Calculated properties

According to PBEsol on HSE06 geometries, a pair made of W incorporated on the Hf sublattice and a vacant Zr site in HfZrO4 [Pc, No. 7] (polar orthorhombic phase, Hf and Zr in alternate (001) planes, charge -1, spin 1/2, about C1 symmetry, nucleus: O with 2 Hf at 2.16 to 2.29 Å, 2 Zr at 2.18 to 2.27 Å and 1 O at 2.22 Å, 2.22 Å from the atom with the most spin) (remark: this charge is never the stable one) has an isotropic hyperfine interaction with the oxygen-17 nucleus of -37.6 MHz, an anisotropic ¹⁷O hyperfine coupling constant b (A∥ = a + 2b) of -32.6 MHz, an electric quadrupole interaction constant eQV_zz/h of O-17 of -2.96 MHz and a Voronoi spin population of the atom of 0.204 electrons. At the PBEsol on HSE06 geometries level, a pair made of N incorporated on the O sublattice and a vacant Y site in cubic Y2O3 [Ia-3, No. 206] (charge +1, spin 1/2, on the Y site with 6 O at a mean 2.28 Å, about C1 symmetry, nucleus: O with 1 N at 1.36 Å and 3 Y at 2.43 to 2.74 Å, 1.36 Å from the atom with the most spin, mean of 2 alike) shows an isotropic hyperfine interaction with the oxygen-17 nucleus of -6.35 MHz, an anisotropic ¹⁷O hyperfine coupling constant b (A∥ = a + 2b) of -26.1 MHz, an electric quadrupole interaction constant eQV_zz/h of O-17 of -10.8 MHz and a Voronoi spin population of the atom of 0.160 electrons. According to hybrid DFT (HSE06), a pair made of O incorporated on the N sublattice and Zr incorporated on the Al sublattice in wurtzite AlN [P63mc, No. 186] (charge -1, spin 1/2, about Cs symmetry, nucleus: O with 3 Al at 1.78 to 1.96 Å and 1 Zr at 2.11 Å, part of the defect, 2.11 Å from the atom with the most spin) has an isotropic hyperfine interaction with the oxygen-17 nucleus of 5.86 MHz, an anisotropic ¹⁷O hyperfine coupling constant b (A∥ = a + 2b) of -1.67 MHz, a Voronoi spin population of the atom of 0.009 electrons, a PAW-sphere s spin population of the atom of -0.001 electrons and a p-orbital spin population in the atom's PAW sphere of -0.001 electrons. According to hybrid DFT (HSE06), vanadium (V, which isn't a vacancy) on Ti's site in anatase TiO2 [I41/amd] (charge +2, spin 1/2, about C1 symmetry, nucleus: O with 3 Ti at 1.91 to 2.00 Å, 2.72 Å from the atom with the most spin, mean of 2 alike) (remark: a lower, rearranged state exists) has an isotropic hyperfine interaction with the oxygen-17 nucleus of -8.58 MHz, an anisotropic ¹⁷O hyperfine coupling constant b (A∥ = a + 2b) of -6.27 MHz, a Voronoi spin population of the atom of 0.035 electrons, a PAW-sphere s spin population of the atom of 0.001 electrons and a p-orbital spin population in the atom's PAW sphere of 0.032 electrons. According to PBEsol on HSE06 geometries, a pair made of C incorporated on the O sublattice and F incorporated on the O sublattice in polar orthorhombic HfO2 [Pca21, No. 29] (charge 0, spin 1/2, on the O site with 3 Hf at a mean 2.10 Å and the O site with 4 Hf at a mean 2.18 Å, about C1 symmetry, nucleus: O with 4 Hf at 2.14 to 2.25 Å, 2.53 Å from the atom with the most spin) (remark: this charge is never the stable one; the electron may be partly the host's own) has an isotropic hyperfine interaction with the oxygen-17 nucleus of -23.9 MHz, an anisotropic ¹⁷O hyperfine coupling constant b (A∥ = a + 2b) of -10.8 MHz and a Voronoi spin population of the atom of 0.073 electrons. According to r²SCAN on HSE06 geometries, Co incorporated on the Hf sublattice in hafnon (HfSiO4) (charge -2, spin 3/2, about Cs symmetry, nucleus: O with 1 Si at 1.60 Å and 1 Hf at 2.03 Å, 2.33 Å from the atom with the most spin, mean of 2 alike) (remark: in a test radical the isotropic part was over 25% off the all-electron value) has an isotropic hyperfine interaction with the oxygen-17 nucleus of -7.02 MHz and an anisotropic ¹⁷O hyperfine coupling constant b (A∥ = a + 2b) of -2.16 MHz. At the hybrid DFT (HSE06) level, Co incorporated on the Zr sublattice in monoclinic ZrO2 (charge -1, spin 2, about C1 symmetry, nucleus: O with 1 Co at 1.95 Å and 2 Zr at 2.08 to 2.14 Å, 1.95 Å from the atom with the most spin) shows an isotropic hyperfine interaction with the oxygen-17 nucleus of -17.3 MHz, an anisotropic ¹⁷O hyperfine coupling constant b (A∥ = a + 2b) of 3.63 MHz, an electric quadrupole interaction constant eQV_zz/h of O-17 of -2.76 MHz, an EFG asymmetry (Vxx − Vyy)/Vzz of 0.31, a Voronoi spin population of the atom of 0.160 electrons and a PAW-sphere s spin population of the atom of 0.009 electrons. According to DD-PBE0 on HSE06 geometries, a pair made of Ge incorporated on the Al sublattice and Zn incorporated on the Al sublattice in alpha-Al2O3 (charge +1, spin 1/2, about C1 symmetry, nucleus: O with 3 Al at 1.85 to 1.95 Å and 1 Zn at 1.93 Å, 2.7 Å from the atom with the most spin) has an isotropic hyperfine interaction with the oxygen-17 nucleus of -25.8 MHz, an anisotropic ¹⁷O hyperfine coupling constant b (A∥ = a + 2b) of -26.9 MHz, an electric quadrupole interaction constant eQV_zz/h of O-17 of -4.05 MHz and a Voronoi spin population of the atom of 0.155 electrons.